First-principles data

Task: estimate the r²SCAN result for Hf5CN4(10-110) surface in No. 166 (remark: on (1 0 −1 10), O next to Hf, H to C).
Answer: r2SCAN dissociative adsorption energy of H2O (adjacent fragments) -1.47 eV

Q: What does the study of a defect (r2SCAN, against HSE06's band edges) give for Pd_Ge in BeGeAsP in No. 9?
A: The defect formation energy at mid-gap under the most favorable growth conditions is 2.12 eV.

Q: What does r²SCAN give for AlTaO4(110) surface in No. 12?
A: The surface energy σ is 1.1 J m-2.

Q: What does r²SCAN give for Ba7Sr5Mo4N16 in No. 4?
A: The ρ is 5.22 g/cm^3, the energy relative to competing phases is -5 meV atom⁻¹ and the cohesive energy is 4.95 eV/atom.

Task: estimate the r²SCAN result for BaPd3Au2 in No. 65.
Answer: net spin moment 0.0 μB/atom

Q: What does r2SCAN+rVV10 give for Ag16Sn7IrTe16Se8 in No. 6?
A: The net spin moment is 0.0 μB/atom.

Q: What does r²SCAN give for Ba4LaO5 in No. 166?
A: The cell volume per atom is 20 Å³ per atom.

Q: What does r2SCAN+rVV10 give for Hg3Te2S in No. 9?
A: The net spin moment is 0.0 μB/atom.

Task: estimate the r²SCAN result for Ca2Au3As in No. 64.
Answer: ρ 9.38 g/cm^3, energy relative to competing phases 30 meV atom⁻¹, cohesive energy 3.73 eV/atom and N(E_F) 0.32 per eV per atom

Task: estimate the r²SCAN result for Cs2KZrOF5 in No. 107.
Answer: bulk modulus B_0 36 GPa

Task: estimate the r2SCAN+rVV10 result for AgCuSnTe3 in No. 11.
Answer: bulk modulus B_0 42 GPa

Task: estimate the r2SCAN+U result for CaMnSnO4 in Imma.
Answer: ρ 4.81 g/cm^3 and energy relative to competing phases 52 meV atom⁻¹